First-principles data

Crystal	Space group	Functional	Result
KPbSb	P6_3mc, hexagonal	r2SCAN+rVV10	electron mass (in the ab plane) 0.21 m_e; electron mass (along c) 0.44 m_e
Sn4SiTe6	Cc	r2SCAN+rVV10	nearest neighbours (Si–Te) 2.47 Å; nearest neighbours (Sn–Te) 2.88 Å